Computed values

Sc3InN2 [P63/mmc], temperature: 900 by Boltzmann equation in the hybrid HSE06 -> mode-averaged relative phonon linewidth ⟨Γ/ω⟩ (HSE06 + BTE, 900 K) 3.41 %, fractional contribution of the wave-like channel to κph at T = 900 K (BTE, HSE06 force constants) 4.94 %